compound; symmetry; method; remark; excess enthalpy over a mechanical mixture of P42/mnm GeO2 and P42/mnm TiO2 [meV atom⁻¹]
Ti3GeO8; Immm; rigid-ion Morse (force field); doubtful: the cell and its end members may not have kept one structure; 7.829